HISS predicts that a neutral Li vacancy defect in LiZr3 in I4/mmm (periodic cell with 32 atoms) has a density of states within about 0.4 eV of the Fermi level of 0.911 states/eV per atom.
optB88-vdW predicts that a Sb substitutional on Si (site 4 of 4) in Sn4Si4CGe7 in P1 (substituted fraction x = 1/8) has a substitution energy of 0.7 eV.
Stillinger-Weber (force field) predicts that Cd2HgSe2Te in P3m1 has a shear modulus (Hill average) of 22.74 GPa, a Young's modulus (Hill average) of 58.92 GPa, an elastic constant C11 of 78.63 GPa, an elastic constant C12 of 31.67 GPa, an elastic constant C13 of 31.31 GPa and an elastic constant C33 of 87.26 GPa.
r2SCAN predicts that Ti3Si5C8 in R3m has a static permittivity of 16.